Simulation summary

Task: estimate the r²SCAN ΔSCF on r²SCAN+rVV10 geometries result for a C atom (in a molecule with no bond to the surface; bonded to 3 H and N; one of 10 alike) of intact adsorbed Ta(NMe2)5 on amorphous SiO2 with 4.1 OH per nm² (coverage 0.69 per nm²) (remark: its lab check passed, but had no case like this; one small patch, and a learned potential made the glass; the surface is metastable, as it has a lower form; at best metastable, as a reacted form is lower).
Answer: binding energy Eb of the carbon 1s level with respect to the vacuum level of the surface without adsorbates (calibrated to one measured line) 290.55 eV

Q: What does HSE06 ΔSCF on r²SCAN+rVV10 geometries give for a C atom (bonded to 3 H and C) of intact adsorbed butanal on surface-hydroxylated m-HfO2(-111) (2.3 OH_t and 2.3 OH_br per nm²) (coverage 0.76 per nm²) (remark: its lab check passed, but had no case like this; a bond of the surface opens)?
A: The binding energy Eb of the carbon 1s level with respect to the vacuum level of the surface without adsorbates (calibrated to one measured line) is 289.75 eV.